Calculated properties

| Crystal | Space group | Theory | Cell volume per atom [A^3/atom] |
|---|---|---|---|
| Hg4Be3SnTe8 (mercury beryllium tin telluride) | P-4, tetragonal | r2SCAN+rVV10 | 30.6 |
| Ag6CrCl8 (silver chromium chloride) | I4/mmm, tetragonal | r2SCAN meta-GGA | 22.5 |
| CuInUS3 | Cmcm | r2SCAN+rVV10 | 23.1 |
| Ca4 Cd3 Hf8 O24 Zn1 | Pmc21, orthorhombic | r2SCAN meta-GGA | 12.5 |